Rb2Cd2F4BrCl in I4mm
functional: GGA-PBEsol
V/N: 23.3 Å³ per atom

Ti-Cd-Cu compound Ti$_{6}$Cd$_{2}$Cu in Fmmm, no. 69
functional: PET-MAD-S 1.6 (machine-learned potential)
V/N: 17.1 Å³ per atom

Sn3SeTe2 in P-3m1
functional: DFT-LDA
V/N: 28.4 Å³ per atom

V-Ni-Zn compound VNi$_{2}$Zn in P4/mmm, no. 123
functional: PET-OMat-S (machine-learned potential)
V/N: 12.0 Å³ per atom

Ta-V-W compound Ta$_{2}$V$_{2}$W$_{3}$ in R-3m, no. 166
functional: r2SCAN+D3(BJ)
V/N: 15.4 Å³ per atom

La3Hf2ScGa6 in Cmmm
functional: HISS
V/N: 22.3 Å³ per atom

KTiF$_{2}$Cl$_{2}$ in P4/mmm, no. 123
functional: SevenNet-0 (machine-learned potential)
V/N: 21.6 Å³ per atom

CdI2-type vanadium diiodide, ε_[1-100] = -3%, uniaxial
functional: r2SCAN+rVV10
V/N: 31.8 Å³ per atom

BaAg$_{2}$P$_{4}$ (barium silver phosphide) in Fddd, no. 70
functional: HSE
V/N: 23.2 Å³ per atom

ordered InP$_{0.75}$Sb$_{0.25}$ in R3m, no. 160
functional: GGA-PBEsol
V/N: 27.5 Å³ per atom

CSi$_{3}$ in R3m, no. 160
functional: HSE
V/N: 14.6 Å³ per atom

Ta-Au compound TaAu$_{5}$ in Cmmm, no. 65
functional: MACE-MPA-0 (machine-learned potential)
remark: doubtful: it relaxed to a cell whose proportions differ from the given one's by over 8%
V/N: 18.0 Å³ per atom